Calculated properties

With HSE06 hybrid DFT, we obtain for AsB$_{4}$P$_{3}$ in P3m1 (under +2.4% shear between [11$\bar{2}$0] and [1$\bar{1}$00]) a calculated band gap E$_{g}$ of 1.4 eV. With DFT (PBEsol), we obtain for hexagonal potassium bismuthide in P6$_{3}$/mmc (at p = 4 GPa) a calculated band gap E$_{g}$ of 0.3 eV. With HSE06 hybrid DFT, we obtain for IrS$_{2}$Ti$_{6}$ in P$\bar{6}$2m a calculated band gap E$_{g}$ of 0.0 eV. With HSEsol, we obtain for Cs2CdF4 in I4/mmm a calculated band gap E$_{g}$ of 6.0 eV.